When an O atom (bonded to 2 In and 1 Zn; 3.87 Å from the defect) at an O vacancy (charge +2; the missing O was bonded to 3 In and 1 Zn; nearest metals In at 2.0 Å, Zn at 2.4 Å, In at 2.5 Å, In at 2.6 Å and Zn at 3.2 Å) in amorphous indium zinc oxide with an atomic In:Zn ratio of 2:1 is calculated with r2SCAN (remark: such values missed their lab check; a learned potential made the glass), the electric quadrupole coupling constant C_Q of the O-17 nucleus is 4.92 MHz and the quadrupolar asymmetry parameter η_Q is 0.18. When an O atom (bonded to 3 Ga; to 3 Ga and 1 Zn without the defect; 2.21 Å from the defect) at an O vacancy (charge +2; the missing O was bonded to 3 In and 1 Ga; nearest metals In at 2.4 Å, In at 2.4 Å, In at 2.5 Å, Ga at 2.6 Å and Ga at 2.6 Å) in amorphous In-Ga-Zn oxide (In:Ga:Zn = 2:3:1) is calculated with HSE06 on r²SCAN geometries (remark: such values missed their lab check; a learned potential made the glass; includes a lasting rearrangement of the glass), the electric quadrupole coupling constant C_Q of the O-17 nucleus is 5.58 MHz. We ran r2SCAN on an O atom (bonded to 1 In and 3 Zn; 3.45 Å from the defect) at an O vacancy (charge +2; the missing O was bonded to 3 Zn; nearest metals Zn at 2.1 Å, Zn at 2.2 Å, Zn at 2.8 Å, Zn at 2.8 Å and Zn at 3.2 Å) in amorphous indium zinc oxide with an atomic In:Zn ratio of 1:2 (remark: such values missed their lab check; a learned potential made the glass; the sign means little, as η is near 1) and found that its electric quadrupole coupling constant C_Q of the O-17 nucleus is -1.50 MHz and its quadrupolar asymmetry parameter η_Q is 0.92. When an O atom (bonded to 3 Ga and 1 Zn; 2.96 Å from the defect) at an O vacancy with one H 2.6 Å away (charge -1; as H on metal; the missing O was bonded to 1 Ga and 3 Zn; the metals nearest to the vacant site are Ga at 1.5 Å, Zn at 1.7 Å, Zn at 1.8 Å, Zn at 3.0 Å and Ga at 3.3 Å) in amorphous phase of In-Ga-Zn-O with 1:3:2 cation stoichiometry is calculated with r2SCAN (remark: such values missed their lab check; a learned potential made the glass; metals trap two of the electrons, and in HSE06 such forms are almost never as stable as charge +1), the electric quadrupole coupling constant C_Q of the O-17 nucleus is 3.00 MHz and the quadrupolar asymmetry parameter η_Q is 0.59.